At the optB88-vdW//r²SCAN+rVV10 level, the reaction C2H5O* → C2H4 + OH* at a full inhibitor layer of ethanol (bound by EtOH + OH* → C2H5O* + H2O; 5.7 per nm²) on w-CoO(0001) with a bridging OH density of 5.7 × 10¹⁴ cm⁻² (Co native oxide model) (1.40 nm² cell) (remark: r2SCAN+rVV10 missed its lab check on layers' densities and losses; the reference surface relaxed to a lower form; this method nearly closes the oxide's gap) shows a largest barrier from a minimum on the path itself of 2.05 eV and a byproduct desorption energy, E_des of 0.80 eV.